[PET-OMat-S (machine-learned potential)] In₃N₂Sb (Imm2): formation energy from the elements = 0.15 eV per atom
[PBE+D3(BJ)] GaInSSe (P6̄m2): formation energy from the elements = -0.55 eV per atom
[PBEsol] Ag₃AuSn₄ (P2/m): formation energy from the elements = -0.07 eV per atom
[MACE-MPA-0 (machine-learned potential)] AlAsPSb (P3m1) (remark: doubtful: it relaxed to a cell whose proportions differ from the given one's by over 8%): formation energy from the elements = -0.13 eV per atom